First-principles data

Formula  Space group  Theory  Remark  Result
CsYGeCl6  P312  r2SCAN+rVV10  -  distance to the next valence band 1.34 eV
Cs2AmTe3O12  R-3m  r2SCAN meta-GGA  -  formation energy -1.65 eV per atom
Fe4Rh5Cu  P4/mmm, tetragonal  r2SCAN meta-GGA  metallic, and in good metals electrons carry most of the heat  bulk over shear modulus 2.18; longitudinal sound speed 5.86 km/s; transverse sound speed 3.13 km/s; mean sound speed 3.49 km/s; Debye temperature 439 K; minimum lattice thermal conductivity 1.2 W/(m K)
CrRuO4  I41md  r2SCAN+U  -  shear modulus 89.8 GPa; Young's modulus 238 GPa; Poisson ratio 0.32; density 5.86 g/cm³; hydrostatic bulk modulus 223 GPa; universal anisotropy index 4.0
BaCoRhGe2  I-4m2, tetragonal  r2SCAN meta-GGA  -  bulk modulus 66 GPa
Zr2Pt2AlSb  I-42d  r2SCAN meta-GGA  -  energy above hull 0.0 meV/atom; cohesive energy 5.98 eV/atom; density 9.58 g/cm³; formation energy with spin-orbit coupling -1.165 eV/atom
Y3Se2S2  C2/m  r2SCAN+rVV10  -  shear modulus 36.5 GPa; Young's modulus 90.0 GPa; Poisson ratio 0.23; density 4.50 g/cm³; hydrostatic bulk modulus 55.2 GPa; universal anisotropy index 0.83
Lu2SeS2  Immm, orthorhombic  HSE06 hybrid DFT  -  calculated band gap 2.59 eV
C10H9ClN4S  P-1, triclinic  HSE06 hybrid DFT  -  calculated band gap 3.02 eV
Na2MgSiSe4  I-4, tetragonal  r2SCAN+rVV10 shifted to the HSE06 gap  -  refractive index at long wavelengths 2.14; electronic permittivity 4.59; refractive index at 589 nm 2.24; birefringence at long wavelengths 0.061; birefringence at 589 nm 0.064; Abbe number 16
CuPO4  I-4, tetragonal  r2SCAN meta-GGA  -  electrons per atom (filled shells, Cu 3d) 9.0; band centre from the valence band top (filled shells, Cu 3d) -2.86 eV; electrons per atom (filled shells, P 3p) 1.0; band centre from the valence band top (filled shells, P 3p) -5.40 eV; electrons per atom (filled shells, O 2p) 5.0; band centre from the valence band top (filled shells, O 2p) -3.27 eV
Ba2AgNpSe5  Cmc2_1, orthorhombic  r2SCAN+rVV10  -  mean Bader charge (Ag) 0.23 e; mean Bader charge (Ba) 1.44 e; mean Bader charge (Np) 1.85 e; mean Bader charge (Se) -0.99 e